Simulation summary

learned potential, on a structure that it relaxed and DFT didn't predicts that the (0001) surface of Sc2Fe3Si in P63/mmc (slab: large) has a COOH adsorption energy from a machine learning potential (structure relaxed with that potential, not DFT) of -2.73 eV, a HCOO adsorption energy from a machine learning potential (structure relaxed with that potential, not DFT) of -3.33 eV and an E_ads(COOH) − E_ads(HCOO) (MLIP energies, MLIP-relaxed geometry, no DFT relaxation) of 0.594 eV.